Calculated properties

r²SCAN+rVV10 run on m-Hf₀.₅Zr₀.₅O₂ (001) slab in vacuum (P21/c, 8 cation layers), Hf and Zr in alternate planes, in-plane lattice relaxed, with areas as cut, bare (remark: this method missed its lab check) finished: deviation of the cation interplanar spacing d_7,8 from its bulk value (planes indexed from the higher-vacuum-level surface) = 0.8 %
r²SCAN+rVV10 run on free-standing (101) slab of polar orthorhombic (Pca21) HfO₂ with 8 cation layers, polar axis c, with 2 × (O replaced by 2 F) on each face per 36 Å² cell (remark: not checked against measurements; it may have no barrier to the lower form; only metastable) finished: relative change in interlayer spacing from the bulk value for cation layers 7 and 8 (layer 1 at the positive face of the polarisation) = -4.5 %
r²SCAN+rVV10 run on a free-standing (101) film of 8 cation layers cut from polar orthorhombic (Pca21) ZrO2, polar axis c, with 2 H2O taken up on each face and 1 × (H⁺ taken off on the positive face and H⁺ added on the negative face) per 37 Å² cell (remark: not checked against measurements) finished: relative change in interlayer spacing from the bulk value for cation layers 7 and 8 (layer 1 at the positive face of the polarisation) = -2.4 %